Compound; Symmetry; System; Method; Result
Ti3GaC; Cmcm; uniaxial [001] strain of -1.6%; MACE-MPA-0 (machine-learned potential); "ΔE vs. the undeformed cell 2.009 meV per atom; applied uniaxial stress (σ > 0 for tension) -2.812 GPa"
beta-Sn; -; +2% biaxial strain in (110), no Poisson relaxation; GFN1-xTB (tight binding); "ΔE vs. the undeformed cell 13.35 meV per atom; mean in-plane normal stress in the tension-positive convention 4.591 GPa"
Ge3Si; R3m; (0001) plane strained biaxially by -1%; AM05; "ΔE vs. the undeformed cell 2.535 meV per atom; mean in-plane normal stress in the tension-positive convention -1.849 GPa"
Cu2CdGeSe3Te; Cm; uniaxial [010] strain of -0.5%; MACE-MPA-0 (machine-learned potential); "ΔE vs. the undeformed cell 0.096 meV per atom; applied uniaxial stress (σ > 0 for tension) -0.243 GPa"
MgZnTe2; R3m; (0001) plane strained biaxially by -0.75%; PET-OMat-S (machine-learned potential); "ΔE vs. the undeformed cell 0.819 meV per atom; mean in-plane normal stress in the tension-positive convention -0.560 GPa"
InAl5AsSb5; P3m1; (11-20) plane strained biaxially by +1.5%; DFT-r2SCAN; "ΔE vs. the undeformed cell 4.735 meV per atom; mean in-plane normal stress in the tension-positive convention 1.703 GPa"
cubic TiC; -; uniaxial ε_[110] = +1.5%, ε⊥ = 0; GFN1-xTB (tight binding); "ΔE vs. the undeformed cell 3.098 meV per atom; applied uniaxial stress (σ > 0 for tension) 6.517 GPa"
Al2Se5; I4/m; +0.5% biaxial strain in the (001) plane; PET-MAD-S 1.6 (machine-learned potential); "ΔE vs. the undeformed cell 0.157 meV per atom; mean in-plane normal stress in the tension-positive convention 0.196 GPa"